DFT results

When potassium indium chromium fluoride (K2InCrF6) (Pmmn) is calculated with r2SCAN+U, the μ0M is 0.19 T.
When copper magnesium zinc oxide (CuMg30ZnO32) (Pmmm) is calculated with r2SCAN+U, the μ0M is 0.020 T.